Simulation summary

DFT (r2SCAN) predicts that Hg4SO4 in C2/c, #15 has a formation energy of -0.81 eV per atom.
r2SCAN+rVV10 fit to orders, mean field predicts that LiMn4AsTe3 in P222_1, #17 (transition: Néel) has a mean-field Néel temperature by the fit to orders of 1251 K.
hybrid DFT (HSE06) gives NaBaSb in P-62m, #189 a calculated least direct gap of 1.37 eV.
hybrid DFT (HSE06) predicts that CsSrBr3 in P4/mbm has a volume of 41.8 Å³ per atom.
DFT (r2SCAN) gives KAg2PbTe4 in I4mm a net magnetic moment of 0.00 μB per atom.
r2SCAN+rVV10 gives PdAl2Cl8 in P2_1/c, #14 a net magnetic moment of 0.00 μB per atom.
r2SCAN+rVV10 predicts that TlLu2CuS4 in Cmcm, #63 has a static dielectric constant of 18.3.
DFT (r2SCAN) predicts that PdSnF8 in P-1 (no spin) has a formation energy of -1.92 eV per atom.
DFT (r2SCAN) predicts that CaFeAs in Pnma has a calculated band gap of 0.00 eV.
DFT (r2SCAN) gives Na2CuF4 in I4/mmm, #139 a largest atomic moment of 0.66 μB, a magnetisation of 0.00 T, a size of the spin polarisation at Fermi level of 0.0 % and a lead of parallel spins over the best other order of -43 meV per magnetic atom.
DFT (r2SCAN) predicts that LuBiSe3 in C2/m, #12 has an electronic permittivity by r2SCAN of 8.69.
DFT (PBEsol) gives Li2LaPd2 in I4/mmm, #139 a volume of 19.0 Å³ per atom.